Computed values

ZnCdMg2Se4 [No. 6] (uniaxial strain ∥ [100]: +1%) was studied in PET-MAD-S 1.6 (machine-learned potential), where its cell volume per atom equals 26.1 A^3/atom.